Calculations on Cu4CoAl5 (No. 123) with PBEsol+DMFT yield a highest long-lived on-site d-electron moment in the paramagnetic (PM) phase of 0.303 μ_B, a max. instantaneous d moment of 1.320 μ_B and a quasiparticle mass enhancement 1/Z of 1.291. With SevenNet-0 (machine-learned potential), we obtain for Hf4MgN2Se (No. 187) (remark: without LO-TO splitting) a highest phonon wavenumber at q = 0 (without LO–TO splitting) of 394 cm⁻¹. With r2SCAN, we obtain for SrMg2Ir4Si4 (No. 121) a ΔH_f of -0.8 eV per atom. Calculations on C16H4F6P2Se2 (P-1) (at 1.5 GPa) with LDA yield a harmonic average of the effective mass of holes over crystal directions of 2.004 mₑ. With PBEsol, we obtain for MnPd8 (No. 139) (no spin) a cell parameter a of 8.164 Å, a c-axis lattice parameter of 3.814 Å, a density of 11.84 g/cm^3 and an average nearest-neighbor distance of 2.663 Å. With LDA, we obtain for Hf6ZrTiP2 (No. 123) a density of states within about 0.2 eV of the Fermi energy of 1.107 states/eV per atom and a highest spin magnetic moment among all atomic sites of 0.000 μ_B. Calculations on InAgS (R-3m) with r2SCAN (remark: doubtful: the average over energy may be far from the value at the Fermi level itself, and can even change the other way) yield a density of states within about 0.4 eV of the Fermi energy of 0.156 states/eV per atom. With PET-OMat-S (machine-learned potential), we obtain for Sc3Pt (No. 63) a ΔH_f of -0.7 eV per atom.